According to DFT-PBEsol, the (110) surface plane of VMo₈ (space group I4/mmm) (13.2 Å thick film) has a surface energy of 3.1 J/m².